When VPdO₃ (P1̄) (temperature: 300) is calculated with Boltzmann equation in the hybrid HSE06 (remark: without scattering by spins, k-mesh untested), the average lattice thermal conductivity at 300 K from the Boltzmann transport equation (HSE06) is 8.95 W/m·K, the lowest directional lattice thermal conductivity at 300 K from the Boltzmann transport equation with HSE06 is 5.68 W/m·K and the anisotropy factor κ_lat(max)/κ_lat(min) at T = 300 K from the BTE with the HSE06 hybrid functional is 1.98.

When ScHgCsTe₃ (Cmcm) is calculated with HSE06, the theoretical E_gap is 1.50 eV.

When AlZnAu₂ (P4mm) is calculated with r²SCAN, the modulus of elasticity in shear is 40 GPa and the E-modulus is 106 GPa.

When MgZn4Se5 (Cmc21) is calculated with a switching path (energies and Berry phases in r2SCAN), the intrinsic coercive field is 35.2 MV/cm.

When a (100) slab of Ga₉Ag₂Mg₃ (Immm) is calculated with r²SCAN, the WF is 4.29 eV.

We ran HSE06 on LuPrO₃ perovskite (remark: 4f levels left out) and found that its theoretical Eg^dir is 6.22 eV.

We ran HSE06 on Al₂MgO₄ spinel and found that its formation enthalpy is -3.10 eV atom⁻¹. Measurements on it find a formation enthalpy of -2299.1 kJ/mol (spinel, 298.15 K, about 15% inversion).

We ran r²SCAN on YZr4N4 (I4/m) and found that its ωp,mid/ωp,max (principal values) is 0.77, its solar-weighted absorptance of a planar surface is 37 %, its daylight transmittance at a film thickness of 10 nm is 29 %, its −ε1/ε2 at 633 nm is 0.45, its reflectance at 633 nm is 63 % and its difference in reflectivity between polarization directions at a wavelength of 633 nm is 4 points.

We ran HSE06 on La₂OS₂ (P2₁/c) and found that its HSE06 lattice thermal conductivity in the a direction at 300 K from the phonon BTE is 2.83 W/m·K, its HSE06-BTE κl ∥ b at 300 K is 3.54 W/m·K, its c-axis κl at T = 300 K obtained by solving the BTE at the HSE06 level is 3.25 W/m·K, its thermal-conductivity-weighted median phonon mean free path at 300 K from HSE06 BTE calculations is 40.5 nm, its Tr(κL)/3 of the isotope-pure crystal at 300 K from the phonon Boltzmann equation with HSE06 is 3.19 W/m·K and its Γ_4ph/Γ_total of heat-carrying modes (300 K, BTE, HSE06) is 3.3 %.

When PbPdSr (Pnma) is calculated with r²SCAN, the V/N is 26.1 Å³ per atom.

We ran the Boltzmann equation for a metal (on r2SCAN's electron-phonon coupling, with PBEsol's spin-orbit correction) on Bi₃Ga₃Zr₁₀ (P6̄2m) and found that its r2SCAN electron mean free path at 300 K, including any spin-orbit correction is 3.8 nm, its phonon contribution to the electrical resistivity at 300 K at the r2SCAN level, with any spin-orbit coupling (SOC) correction included is 80.23 uOhm cm, its line resistivity at 8 nm linewidth and 300 K (square cross-section, r2SCAN with any spin-orbit coupling correction) is 65.3 uOhm cm, its electron momentum relaxation time at 300 K (Drude model) is 10.6 fs, its ratio of worst-direction to best-direction resistivity in r2SCAN, after any SOC correction is 2.06 and its electrical resistivity due to phonon scattering at 300 K in the direction of highest conductivity (r²SCAN plus any spin-orbit coupling correction) is 52.73 uOhm cm.

When a (001) slab of Be₃Co₂ (Cmcm) is calculated with r²SCAN, the WF is 4.99 eV.